DFT results

Crystal & Case & Theory & Remark & Result \\
\hline
the reaction Ru(cod)(CO)3* → Ru(CO)3* + cod* on Ru(0001) & cod: 1,5-cyclooctadiene & rev-vdW-DF2 & this method missed its lab check & saddle-point energy with respect to the gaseous reactant -1.91 eV \\
elementary step Al(C$_{2}$H$_{5}$)$_{3}$* → Al(C$_{2}$H$_{5}$)$_{2}$* + C$_{2}$H$_{5}$* over the Al termination of θ-CuAl$_{2}$(001) in the presence of 4.1 preadsorbed C$_{2}$H$_{5}$ species per nm² & simulation cell of 1.46 nm² in the surface plane & optB88-vdW//rev-vdW-DF2 & the same calculation in rev-vdW-DF2 missed its lab check on clean surfaces' barriers; the layer rearranges into a higher form than its reference, and a lower one may exist; getting through the layer probably has a higher barrier & saddle-point energy with respect to the gaseous reactant -0.56 eV \\
the reaction MoH2Cp2* → MoHCp2* + H* on Mo(110) precovered with 6.8 O per nm² & 1.75 nm² cell & rev-vdW-DF2 & this method missed its lab check on clean surfaces' barriers & saddle-point energy with respect to the gaseous reactant -3.57 eV; transition-state destabilization relative to the clean surface, both energies referenced to the gas (positive = less stable) 0.65 eV \\
conversion of surface-bound SiH$_{4}$ to surface-bound SiH$_{3}$ and one H adatom on Rh(111) with acac preadsorbed at an areal density of 1.9 nm⁻² & 1.57 nm² cell, acac: acetylacetonate & r2SCAN+rVV10//rev-vdW-DF2 & the same calculation in rev-vdW-DF2 missed its lab check on clean surfaces' barriers; any barrier to entering the layer is left out; the saddle is mainly another motion than the bond's breaking; the slab's lower magnetic state isn't used; the top lies below the separated reactants or products & saddle-point energy with respect to the gaseous reactant -0.51 eV \\
O$_{2}$_ads → 2 O_ads on MoSi$_{2}$(112) (tetragonal, Si-terminated, O precoverage 7.3 nm⁻²) & simulation cell of 1.24 nm² in the surface plane & RPBE//rev-vdW-DF2 & the layer has a lower arrangement that the search missed; the surface itself rearranges; counts from the reactant's rearranged layer; the top may be too high, as its layer is in a higher form than the reactant's; may include a further rebuilding of the surface; any barrier to entering the layer is left out & saddle-point energy with respect to the gaseous reactant -2.29 eV \\
reaction IrCp(CO)2* → IrCp(CO)* + CO* on Ir(211) & - & RPBE//rev-vdW-DF2 & it probably has a faster way to split & saddle-point energy with respect to the gaseous reactant -2.61 eV \\
the reaction SiH3I* → SiH3* + I* on Si-terminated C54-TiSi2(111) & - & RPBE//rev-vdW-DF2 & it probably has a faster way to split & saddle-point energy with respect to the gaseous reactant 0.58 eV \\